Calculated properties

crystal; space group; system; theory; remark; result; experiment
free-standing 2H-MoSe2 monolayer with Y at the Se site; -; -; dielectric-dependent range-separated hybrid r2SCAN; such values missed their lab check; "transition level above valence band (+1/0) 0.79 eV; transition level below conduction band (+1/0) 1.65 eV; transition level relative to the vacuum level (+1/0) -5.20 eV; transition level above valence band (0/-1) 1.73 eV; transition level below conduction band (0/-1) 0.70 eV; transition level relative to the vacuum level (0/-1) -4.25 eV"; -
free-standing 2H-MoS2 monolayer with Al at the Mo site; -; -; r2SCAN+rVV10; such values missed their lab check; "transition level above valence band (-1/-2) 1.95 eV; transition level below conduction band (-1/-2) -0.18 eV; transition level relative to the vacuum level (-1/-2) -4.21 eV"; -
monoclinic Ga2O3; -; oxygen-aluminum pair (O_i–Al_Ga), ground-state structure at each charge state q; r²SCAN; not checked against measurements; "transition level above valence band (+1/0) 0.63 eV; pressure coefficient of the transition level's height above the valence band (+1/0) -4 meV/GPa; pressure coefficient of the transition level's depth below the conduction band (+1/0) 49 meV/GPa"; -
m-HfO2; -; copper interstitial, total magnetic moment 0 μB for q = +1 and 1 μB for q = 0; HSE; one charge is never the lowest (negative U); "transition level above valence band (+1/0) 5.01 eV; transition level below conduction band (+1/0) 0.71 eV"; -
ZnTe; -; zinc-site silicon; r2SCAN+rVV10 with HSE06 band edges; "spin-orbit coupling matters here, and is left out; a charge may not be stable"; "transition level above valence band (+2/+1) 0.88 eV; transition level below conduction band (+2/+1) 1.44 eV; transition level above valence band (+1/0) 1.06 eV; transition level below conduction band (+1/0) 1.26 eV"; -
hafnon (HfSiO4); -; silicon-site phosphorus, total magnetic moment 1 μB for q = -4 and 0 μB for q = -5; r²SCAN; "it has rearranged away from the named sites; one charge is never the lowest (negative U); an unsure charge correction; this method missed its lab check"; "transition level above valence band (-4/-5) 5.66 eV; transition level below conduction band (-4/-5) 0.33 eV"; -
Si; -; substitutional nickel, total magnetic moment 0 μB for q = 0 and 1 μB for q = -1; HSE; the spin is unsure; "transition level above valence band (0/-1) 0.61 eV; transition level below conduction band (0/-1) 0.53 eV"; Si (Fd-3m): defect level above the valence band 0.76 eV (for Ni, acceptor), defect level below the conduction band 0.43 eV (for Ni, acceptor)
In_Ge point defect in unsupported puckered 2D GeS; -; -; rev-vdW-DF2; such values missed their lab check; "transition level above valence band (+1/0) 0.33 eV; transition level below conduction band (+1/0) 1.33 eV; transition level relative to the vacuum level (+1/0) -4.83 eV; transition level above valence band (0/-1) 0.69 eV; transition level below conduction band (0/-1) 0.96 eV; transition level relative to the vacuum level (0/-1) -4.46 eV"; -
alpha-quartz SiO2; P3221; C on Si's site; HSE; "a charge may not be stable; the carriers may be the host's own; the host's gap may be too narrow"; "transition level above valence band (+2/+1) 0.77 eV; transition level below conduction band (+2/+1) 7.05 eV"; -
ordered Hf0.5Zr0.5O2; P-1, #2; hafnium-site antimony, ordered alloy; r2SCAN with HSE06 band edges; "the host's gap may be too narrow; this method missed its lab check"; "transition level above valence band (+1/-1) 3.14 eV; transition level below conduction band (+1/-1) 2.24 eV"; -
cubic SrTiO3; -; strontium-site iron; DD-RSH-CAM; "less sure for a partly filled d or f shell; this method missed its lab check"; "transition level above valence band (+2/+1) 0.75 eV; transition level below conduction band (+2/+1) 3.52 eV; transition level above valence band (+1/0) 2.84 eV; transition level below conduction band (+1/0) 1.42 eV; transition level above valence band (0/-2) 3.69 eV; transition level below conduction band (0/-2) 0.58 eV"; -
α-CaF2; -; calcium-site lithium; r2SCAN with HSE06 band edges; "the carriers may be the host's own; a charge may not be stable; the host's gap may be too narrow; the carriers probably lie mostly on the host's atoms; this method missed its lab check"; "transition level above valence band (+1/0) 0.51 eV; transition level below conduction band (+1/0) 8.94 eV"; -
tetragonal rutile SnO2; -; tin-site zinc, ground-state structure at each charge state q; DD-r2SCAN; not checked against measurements; "transition level above valence band (-1/-2) 1.90 eV; pressure coefficient of the transition level's height above the valence band (-1/-2) -1 meV/GPa; pressure coefficient of the transition level's depth below the conduction band (-1/-2) 55 meV/GPa"; -
amorphous InGaZnO4 containing an O_i defect; -; at a site where it rests at charge 0 as a peroxide ion, with O bonded to Ga at 2.04 Å, Zn at 2.16 Å, In at 2.27 Å, and O bonded to Ga at 2.06 Å, Ga at 2.15 Å, In at 2.42 Å; r²SCAN; "a learned potential made the glass; not checked against measurements, and a related check on crystals missed; one site in one model"; transition level above valence band (0/-2) 0.83 eV; -
free-standing 2H-WS2 monolayer with Hf at the W site; -; -; r2SCAN+rVV10 with spin–orbit coupling; "depends on the cell's size; such values missed their lab check"; "transition level above valence band (+1/0) -0.26 eV; transition level below conduction band (+1/0) 1.98 eV; transition level relative to the vacuum level (+1/0) -5.99 eV"; -
polar orthorhombic ZrO2; -; palladium interstitial; G0W0 from r2SCAN + r2SCAN relaxation energies; "a lower state may be missing; less sure for a partly filled d or f shell; an unsure finite-size correction; the host's gap may be too narrow; not converged with the cell's size; not checked against measurements"; transition level above valence band (+4/+2) 1.15 eV; -